PtSSe (C2/m, No. 12), 2D sheet, 1L nanosheet; rVV10; ionization potential (IP) 6.04 eV
Hg2Zn3Te5 (Cm), neutral Te interstitial, 30-atom cell; r²SCAN; calculated width of the largest electronic gap close to EF 0.377 eV; calculated HOMO-LUMO energy gap ΔEHL 0.377 eV
WMo3 (Pm-3n), neutral H interstitial, 32-atom cell, W-rich; PET-MAD-S 1.6 (machine-learned potential); defect formation enthalpy ΔHf 0.43 eV
ordered SrCu₂As₀.₅Sb₁.₅ (P-4m2, No. 115), neutral copper vacancy (V_Cu) (site 3 of 3), 30-atom supercell; r²SCAN; DOS near EF (about ±0.4 eV) 0.331 states/eV per atom
intermetallic Pt₃Al (I4/mcm, No. 140), magnesium substituting for aluminum (Mg_Al), site fraction 1/8; r²SCAN+rVV10; DOS near EF (about ±0.4 eV) 0.526 states/eV per atom
ScGeBiTe₄ (R3m, No. 160), 2D sheet, 1L nanosheet; GW (G0W0 from r²SCAN); calculated Eg (direct) 1.450 eV
magnesium yttrium telluride MgY₄Te₅ (I4/m, No. 87), (100) face, d_slab = 9.6 Å; r²SCAN; mean nearest-neighbour (NN) spacing 2.946 Å; slab thickness d between the centres of the outermost atoms 9.364 Å; minimum atomic pair distance r_min 2.788 Å
TaWS3Se (Pm), sheet, 1 layer; rVV10; DOS near EF (about ±0.2 eV) 0.423 states/eV per atom